| Formula | Space group | System | Theory | Remark | E_f [eV] |
|---|---|---|---|---|---|
| O8 Si3 Sn1 | Cmmm | neutral missing O atom (next to 3 Si), supercell size: 24 atoms, reference: pure elements | r²SCAN | - | 6.72 |
| Co2 Ni1 Si6 | C2/m | neutral O at an interstitial site, supercell size: 36 atoms, reference: pure elements | GGA-PBE | - | -0.67 |
| Ge2 N4 Si1 | I-42d | neutral missing Si atom, supercell size: 28 atoms, reference: pure elements | GGA-PBEsol | - | 10.76 |
| Hf2Zr4CN5 | P3m1 | neutral Zr vacancy (site 4 of 4), 36-atom cell, from the pure elements | GGA-PBEsol | doubtful | 3.67 |
| Rh1 Ru3 | P-6m2 | neutral Ru-on-Rh antisite defect, 36-atom supercell, Ru-rich conditions | GGA-PBE | - | -0.05 |
| Be10 Hf1 Zr1 | P6/mmm | neutral Hf-on-Be antisite defect (site 2 of 3), supercell size: 36 atoms, reference: pure elements | r²SCAN | - | 4.30 |
| Ge2 Nb1 | P3₂12 | neutral missing Nb atom, 27-atom supercell, Nb-rich conditions | WC | doubtful: it includes the strain energy of another functional's geometry | 2.76 |
| Al1 As3 Ga2 | Cm | neutral missing As atom (next to 1 Al and 3 Ga), supercell size: 30 atoms, reference: pure elements | GGA-PBE | doubtful: it includes the strain energy of another functional's geometry | 3.08 |
| N2 Ti1 Zr1 | R-3m | neutral O at an interstitial site, supercell size: 28 atoms, reference: pure elements | GGA-PBE | - | 0.60 |
| Li3 O4 Ta1 | Pmn2₁ | neutral Li-on-Ta antisite defect, supercell size: 32 atoms, reference: pure elements | SevenNet-l3i5+D3(BJ) (machine-learned potential) | - | 12.39 |
| Si1 Sn1 | Ama2 | neutral H at an interstitial site, 48-atom supercell, Sn-rich conditions | GGA-PBE | doubtful: it includes the strain energy of another functional's geometry | 0.49 |
| Li1 N1 O1 Si1 | Pca2₁ | neutral native Li interstitial, supercell size: 32 atoms, reference: pure elements | MACE-MPA-0 (machine-learned potential) | - | 0.27 |
| Ag | - | neutral N at an interstitial site, supercell size: 27 atoms, reference: pure elements | GGA-PBE | doubtful: it includes the strain energy of another functional's geometry | 3.61 |
| Al1 Co6 Nb1 | P4/mmm | neutral missing Al atom, supercell size: 32 atoms, reference: pure elements | LDA | - | 4.05 |
| Al3 As2 Sb1 | P3m1 | neutral missing Al atom (next to 4 As), supercell size: 24 atoms, reference: pure elements | MACE-MPA-0 (machine-learned potential) | - | 3.11 |
| argutite (GeO₂) | - | neutral missing O atom, 24-atom supercell, O-rich conditions | GGA-PBE | - | 4.33 |
| N8 Nb4 Ta3 V1 | Cm | neutral vanadium-on-Nb antisite defect (site 4 of 4), supercell size: 32 atoms, reference: pure elements | GGA-PBE | doubtful: it includes the strain energy of another functional's geometry | 0.26 |
| TiTaAl6 | Cmmm | neutral N interstitial, 32-atom cell, from the pure elements | PET-OMAD-S (machine-learned potential) | - | -0.23 |
| N3 Ta1 W2 | P-6m2 | neutral native N interstitial, supercell size: 24 atoms, reference: pure elements | GGA-PBEsol | doubtful: it includes the strain energy of another functional's geometry | 2.81 |
| Ge1 O8 Si1 Zr2 | I-4 | neutral missing O atom (next to 1 Si), supercell size: 24 atoms, reference: pure elements | SevenNet-0 (machine-learned potential) | - | 6.07 |
| A-type Y₂O₃ | P-3m1 | neutral native O interstitial, 30-atom supercell, O-rich conditions | GGA-PBE | doubtful: it includes the strain energy of another functional's geometry | 0.82 |
| Pd1 S6 Ta2 | C2/m | neutral Pd-on-S antisite defect (site 2 of 3), supercell size: 27 atoms, reference: pure elements | rev-vdW-DF2 | - | 2.11 |
| Hg3 Se5 Te1 Zn3 | P3m1 | neutral native Hg interstitial, supercell size: 36 atoms, reference: pure elements | PET-OMat-S+D3(BJ) (machine-learned potential) | - | 0.60 |
| Al2 P1 Sb1 | P3m1 | neutral native Al interstitial, supercell size: 36 atoms, reference: pure elements | rev-vdW-DF2 | doubtful: it includes the strain energy of another functional's geometry | 2.35 |
| Hf2 S8 Ti1 Zr1 | - | neutral missing S atom (next to 1 Hf and 2 Ti) in a sheet, supercell size: 36 atoms, reference: pure elements | GGA-PBE | doubtful: it includes the strain energy of another functional's geometry | 2.07 |
| AlB2-type HfB₂ | - | neutral H at an interstitial site, 24-atom supercell, Hf-rich conditions | MS2 | doubtful: it includes the strain energy of another functional's geometry | 1.77 |
| WMoO6 | Pm | neutral O vacancy (site 1 of 6), 32-atom cell, from the pure elements | GGA-PBE | doubtful: it includes the strain energy of another functional's geometry | 2.42 |
| C6 Pb1 Si5 | Pm | neutral Si-on-C antisite defect (site 3 of 6), supercell size: 24 atoms, reference: pure elements | r²SCAN | - | 4.17 |
| Ge5 Si5 Sn2 | P1 | neutral Si-on-Sn antisite defect (site 2 of 2), supercell size: 36 atoms, reference: pure elements | GGA-PBEsol | - | -0.35 |
| cubic BAs | F-43m | neutral As-on-B antisite, 54-atom cell, B-rich | GGA-PBEsol | doubtful | 3.72 |
| Hf1 S7 Se1 Sn3 | P3m1 | neutral missing S atom (site 1 of 7), supercell size: 36 atoms, reference: pure elements | PBE+D3(BJ) | - | 3.98 |
| Al1 O4 P1 | I-4 | neutral missing Al atom, biaxially strained by -1% in the (001) plane, supercell of 30 atoms, pure-element chemical potentials | LDA | doubtful: it includes the strain energy of another functional's geometry | 14.14 |